DFT results

Task: estimate the r2SCAN molecular dynamics result for the recoil ejection of Hf from the surface of rearranged form of bare monoclinic HfO2(001), then modified (O replaced by S: 2.8 per nm²) (kick along the outward normal to the Hf atom, which has 4 Hf-O and 2 Hf-S bonds to the surface and lies 1.16 Å below the highest atom, 1.06 nm² cell at 0 K) (remark: not checked against measurements; may be off, as the trajectory didn't conserve energy well; it passes close to another atom).
Answer: threshold recoil energy for ejection of Hf as HfOS 16.4 eV